With ωB97M-V/SMD//B3LYP-D4 with no outer waters, we obtain for [MoO3(C3H4O3)]²⁻ in aqueous solution (distorted trigonal bipyramidal, singlet, ligand bound by 1 alcohol O and 1 carboxyl O; ligand, in any protonation state: L-lactate) a Wiberg bond order from Mo to the ligand's alcohol O of 0.63, a Mo–O(carboxyl) Wiberg bond index of 0.22, a minimum Wiberg index of the Mo=O bonds of 1.44 and a highest Mo–oxo Wiberg bond order of 1.48.